Crystal; Space group; Functional; Remark; Result
monoclinic CdCs2GeS4; C2, no. 5; DFT-PBE; -; calculated least direct gap 2.69 eV
Cs2ZnMn2S4; P42/nnm; r2SCAN+rVV10; -; volume 26 Å³ per atom
LuZr2Ga3; Cmcm; DFT-r2SCAN; -; "density 7.82 g/cm³; states at Fermi level 0.55 per eV per atom"
LiAgFe2Te4; P222; r2SCAN+rVV10; -; "density 5.41 g/cm³; cohesive energy 3.29 eV/atom"
tetragonal Zn2CoAs; P4_2/mnm, no. 136; DFT-r2SCAN; -; net magnetic moment 0.2 μB per atom
tetragonal Al2InNaS4; P4/mcc, no. 124; DFT-r2SCAN; the crystal is unstable; energy to give off solid S 1.39 eV per S atom
orthorhombic ScAgRbF6; Imma, no. 74; r2SCAN+rVV10; -; "largest altermagnetic splitting 0.21 eV; mean altermagnetic splitting 0.039 eV; lead of the best altermagnetic order over the best other 0.0 meV per magnetic atom"
Cs2CeAt6; P63mc; DFT-HSE06; -; calculated band gap 1.4 eV